## Lu4N2Se3 [C2/m]
r2SCAN+rVV10 results
hole effective mass in the heaviest direction: 4.23 m₀
vertical energy spacing from the valence band edge to the next band below: 0.99 eV
smallest vertical gap to the next band up among states near the conduction band edge: 1.03 eV
smallest energy separation to the next band among states near the valence band maximum: 0.46 eV
electron DOS effective mass m*_DOS (limited): 1.27 m₀

## Sr2AlSbO6 [I4/mmm]
r²SCAN results
hole effective mass in the heaviest direction: 3.01 m₀
vertical energy spacing from the valence band edge to the next band below: 0.00 eV
smallest vertical gap to the next band up among states near the conduction band edge: 2.81 eV
smallest energy separation to the next band among states near the valence band maximum: 0.00 eV
abs(Ec↑ − Ec↓): 0.00 eV
splitting between the spin-up and spin-down valence band maxima: 0.00 eV

## B1 BaS
r²SCAN results
hole effective mass in the heaviest direction: 0.91 m₀
vertical energy spacing from the valence band edge to the next band below: 0.00 eV
smallest vertical gap to the next band up among states near the conduction band edge: 3.65 eV
smallest energy separation to the next band among states near the valence band maximum: 0.00 eV

## AlLiP2Se6 [P312]
r²SCAN results
hole effective mass in the heaviest direction: 2.91 m₀
vertical energy spacing from the valence band edge to the next band below: 0.32 eV
smallest vertical gap to the next band up among states near the conduction band edge: 0.04 eV
smallest energy separation to the next band among states near the valence band maximum: 0.19 eV
average in-plane hole effective mass (r2SCAN): 1.06 m₀

## AlS [P63/mmc]
r2SCAN+rVV10 results
hole effective mass in the heaviest direction: 5.11 m₀
vertical energy spacing from the valence band edge to the next band below: 1.09 eV
smallest vertical gap to the next band up among states near the conduction band edge: 0.24 eV
smallest energy separation to the next band among states near the valence band maximum: 0.67 eV

## Ga2BaGe2O8 [C2/c]
r²SCAN results
remark: or more
hole effective mass in the heaviest direction: 50 m₀

## PbS [Immm]
r²SCAN results
hole effective mass in the heaviest direction: 0.74 m₀
vertical energy spacing from the valence band edge to the next band below: 0.27 eV
smallest vertical gap to the next band up among states near the conduction band edge: 0.27 eV
smallest energy separation to the next band among states near the valence band maximum: 0.11 eV
abs(Ec↑ − Ec↓): 0.00 eV
splitting between the spin-up and spin-down valence band maxima: 0.00 eV
experiment: PbS (Fm-3m): hole mass 0.1 m_e

## PbLi8O6 [R-3]
r²SCAN results
hole effective mass in the heaviest direction: 5.14 m₀
vertical energy spacing from the valence band edge to the next band below: 0.19 eV
smallest vertical gap to the next band up among states near the conduction band edge: 4.60 eV
smallest energy separation to the next band among states near the valence band maximum: 0.00 eV

## CuAgI2 [I-42d]
r2SCAN+rVV10 results
hole effective mass in the heaviest direction: 0.96 m₀
vertical energy spacing from the valence band edge to the next band below: 0.02 eV
smallest vertical gap to the next band up among states near the conduction band edge: 1.51 eV
smallest energy separation to the next band among states near the valence band maximum: 0.00 eV

## SiSe2 [Pna21]
r2SCAN+rVV10 results
hole effective mass in the heaviest direction: 2.67 m₀
vertical energy spacing from the valence band edge to the next band below: 0.15 eV
smallest vertical gap to the next band up among states near the conduction band edge: 0.00 eV
smallest energy separation to the next band among states near the valence band maximum: 0.09 eV

## GaTeI [Pmn21]
r2SCAN+rVV10 results
hole effective mass in the heaviest direction: 36.56 m₀
vertical energy spacing from the valence band edge to the next band below: 0.20 eV
smallest vertical gap to the next band up among states near the conduction band edge: 0.00 eV
smallest energy separation to the next band among states near the valence band maximum: 0.14 eV
mean conduction-band effective mass parallel to the layers: 0.29 m₀

## CaMnCdP2 [P21/m]
r2SCAN+rVV10 results
hole effective mass in the heaviest direction: 1.86 m₀
vertical energy spacing from the valence band edge to the next band below: 0.09 eV
smallest vertical gap to the next band up among states near the conduction band edge: 0.00 eV
smallest energy separation to the next band among states near the valence band maximum: 0.03 eV
abs(Ec↑ − Ec↓): 0.00 eV
splitting between the spin-up and spin-down valence band maxima: 0.00 eV

## CrInRb2Br6 [P-1]
r²SCAN results
hole effective mass in the heaviest direction: 0.75 m₀
vertical energy spacing from the valence band edge to the next band below: 0.62 eV
smallest vertical gap to the next band up among states near the conduction band edge: 0.01 eV
smallest energy separation to the next band among states near the valence band maximum: 0.41 eV

## RbCu3S2 [C2/m]
r2SCAN+rVV10 results
hole effective mass in the heaviest direction: 17.46 m₀
vertical energy spacing from the valence band edge to the next band below: 0.34 eV
smallest vertical gap to the next band up among states near the conduction band edge: 0.61 eV
smallest energy separation to the next band among states near the valence band maximum: 0.01 eV
averaged effective mass of the heavier carrier type (electron or hole): 0.82 m₀
electron–hole directional contrast: 13.2

## MgZn2N2 [P-3m1]
r²SCAN results
hole effective mass in the heaviest direction: 2.98 m₀
vertical energy spacing from the valence band edge to the next band below: 0.00 eV
smallest vertical gap to the next band up among states near the conduction band edge: 3.01 eV
smallest energy separation to the next band among states near the valence band maximum: 0.00 eV
abs(Ec↑ − Ec↓): 0.00 eV
splitting between the spin-up and spin-down valence band maxima: 0.00 eV

## Tl2SiS3 [P-1]
r²SCAN results
hole effective mass in the heaviest direction: 3.23 m₀
vertical energy spacing from the valence band edge to the next band below: 0.16 eV
smallest vertical gap to the next band up among states near the conduction band edge: 0.30 eV
smallest energy separation to the next band among states near the valence band maximum: 0.02 eV

## Th2NaAs3 [Immm]
r2SCAN+rVV10 results
hole effective mass in the heaviest direction: 0.73 m₀
vertical energy spacing from the valence band edge to the next band below: 0.44 eV
smallest vertical gap to the next band up among states near the conduction band edge: 1.26 eV
smallest energy separation to the next band among states near the valence band maximum: 0.03 eV
averaged effective mass of the heavier carrier type (electron or hole): 0.57 m₀
electron–hole directional contrast: 4.6

## PbZr(AsO4)2 [C2/m]
r²SCAN results
hole effective mass in the heaviest direction: 4.17 m₀
vertical energy spacing from the valence band edge to the next band below: 0.53 eV
smallest vertical gap to the next band up among states near the conduction band edge: 0.63 eV
smallest energy separation to the next band among states near the valence band maximum: 0.22 eV

## KTlCu2O2 [Imm2]
r²SCAN results
hole effective mass in the heaviest direction: 6.521 m₀
vertical energy spacing from the valence band edge to the next band below: 0.24 eV
averaged effective mass of the heavier carrier type (electron or hole): 1.45 m₀

## Sr2YH7 [Immm]
r²SCAN results
hole effective mass in the heaviest direction: 0.36 m₀
hole DOS mass: 0.30 m₀
vertical energy spacing from the valence band edge to the next band below: 2.03 eV
smallest energy separation to the next band among states near the valence band maximum: 1.86 eV

## BiAgCs2Br6 [Fm-3m]
r2SCAN+rVV10 results
hole effective mass in the heaviest direction: 0.41 m₀
vertical energy spacing from the valence band edge to the next band below: 0.70 eV
smallest vertical gap to the next band up among states near the conduction band edge: 2.06 eV
smallest energy separation to the next band among states near the valence band maximum: 0.60 eV
largest effective mass of either carrier type along any direction: 0.41 m₀
max(m*_DOS,e, m*_DOS,h): 1.09 m₀

## PtMnO3 [R3c]
r2SCAN+rVV10 results
hole effective mass in the heaviest direction: 8.04 m₀
vertical energy spacing from the valence band edge to the next band below: 0.29 eV
smallest vertical gap to the next band up among states near the conduction band edge: 0.54 eV
smallest energy separation to the next band among states near the valence band maximum: 0.00 eV

## SnLiN [P63mc]
r²SCAN results
hole effective mass in the heaviest direction: 2.40 m₀
vertical energy spacing from the valence band edge to the next band below: 1.21 eV
smallest vertical gap to the next band up among states near the conduction band edge: 0.73 eV
smallest energy separation to the next band among states near the valence band maximum: 0.65 eV

## NbGaPb2O6 [R3]
r²SCAN results
hole effective mass in the heaviest direction: 0.67 m₀
vertical energy spacing from the valence band edge to the next band below: 0.50 eV
smallest vertical gap to the next band up among states near the conduction band edge: 0.55 eV
smallest energy separation to the next band among states near the valence band maximum: 0.40 eV
abs(Ec↑ − Ec↓): 0.00 eV
splitting between the spin-up and spin-down valence band maxima: 0.00 eV

## Mg2SnCN4 [P-3m1]
r²SCAN results
hole effective mass in the heaviest direction: 3.80 m₀
vertical energy spacing from the valence band edge to the next band below: 0.39 eV
smallest vertical energy difference between the electron band and the next band near the CB edge: 1.41 eV
smallest energy separation to the next band among states near the valence band maximum: 0.00 eV

## V2PtBaO8 [C2/m]
r²SCAN results
remark: or more
hole effective mass in the heaviest direction: 50 m₀

## LuSeBr [Pmmn]
r2SCAN+D4 results
remark: or more
hole effective mass in the heaviest direction: 50 m₀

## Ac2ZnO4 [I4/mmm]
r²SCAN results
remark: or more
hole effective mass in the heaviest direction: 50 m₀

## GaBN2 [R-3m]
r²SCAN results
hole effective mass in the heaviest direction: 0.869 m₀
vertical energy spacing from the valence band edge to the next band below: 2.66 eV

## Cd5Te4I2 [P-4m2]
r²SCAN results
hole effective mass in the heaviest direction: 3.13 m₀
vertical energy spacing from the valence band edge to the next band below: 0.00 eV
smallest vertical gap to the next band up among states near the conduction band edge: 0.98 eV
smallest energy separation to the next band among states near the valence band maximum: 0.00 eV
average in-plane electron effective mass (r2SCAN): 0.14 m₀

## Li3SnSb3Te7 [R3]
r2SCAN+rVV10 results
hole effective mass in the heaviest direction: 0.29 m₀
vertical energy spacing from the valence band edge to the next band below: 0.92 eV
smallest vertical gap to the next band up among states near the conduction band edge: 0.13 eV
smallest energy separation to the next band among states near the valence band maximum: 0.64 eV
n-type Fermi surface complexity factor Nv*K*: 29.3

## AgAuBr2 [Pccm]
r²SCAN results
hole effective mass in the heaviest direction: 0.93 m₀
vertical energy spacing from the valence band edge to the next band below: 0.95 eV
smallest vertical gap to the next band up among states near the conduction band edge: 0.75 eV
smallest energy separation to the next band among states near the valence band maximum: 0.83 eV
average in-plane hole effective mass (r2SCAN): 0.39 m₀